- clean Ru(0001) versus OH/NH-terminated β-Si₃N₄(0001) (6.0 and 6.0 nm⁻², respectively), initial uptake of tricarbonyl(trimethylenemethane)ruthenium after the inhibitor acetylacetone (enol) (100 Pa; a full layer wherever it stays), precursor supplied at 10 Pa: transition-state theory on rev-vdW-DF2//r2SCAN+rVV10 (no better than guessing on published processes) (remark: this method missed its lab check on sticking probabilities; first steps on ideal surfaces, not a film's selectivity; the limits are for a further step that takes 1 s or no time; the slab has a lower form; this approach missed its lab check on selectivity; uptake on Ru(0001) is rough; uptake on hydroxylated Si3N4 may be too low) lower limit of lg of the ratio of uptake rates, Ru(0001) over hydroxylated Si₃N₄, at 250 °C 2.8, lower limit of lg of the ratio of uptake rates, Ru(0001) over hydroxylated Si₃N₄, at 350 °C 2.3, log₁₀ of uptake rate on Ru(0001) over hydroxylated Si₃N₄ (upper limit, 250 °C) 5.2, log₁₀ of uptake rate on Ru(0001) over hydroxylated Si₃N₄ (upper limit, 350 °C) 5.3